Computed values

compound & symmetry & case & theory & density of states within about 0.2 eV of the Fermi energy [states/eV per atom] & elastic strain energy [meV per atom] & mean in-plane normal stress in the tension-positive convention [GPa] \\
\hline
Ti$_{4}$TaAl$_{5}$ intermetallic & P4/mmm & +0.8% biaxial strain in the (001) plane & PBEsol & 0.813 & 1.052 & 1.599 \\